First-principles data

crystal & space group & method & atomic volume [Å³/atom] \\
\hline
triclinic MnYBO$_5$ & P$\bar{1}$, No. 2 & r2SCAN+U & 9.7 \\
monoclinic Ga$_2$AgAs & C2, No. 5 & r2SCAN+rVV10 & 20.0 \\
orthorhombic Fe$_2$Mn & Cmcm, No. 63 & r2SCAN meta-GGA & 13.1 \\
orthorhombic Ti$_3$InN$_3$ & Pmmm, No. 47 & r2SCAN meta-GGA & 11.9 \\
orthorhombic SnInNb & Cmce, No. 64 & r2SCAN meta-GGA & 23.0 \\
orthorhombic LuB$_3$O$_6$ & Pca2$_1$, No. 29 & r2SCAN meta-GGA & 8.3 \\
rhombohedral AlMgGeN$_3$ & R3m, No. 160 & r2SCAN meta-GGA & 11.4 \\
triclinic Y$_2$SbO$_5$ & P1, No. 1 & r2SCAN+rVV10 & 13.6 \\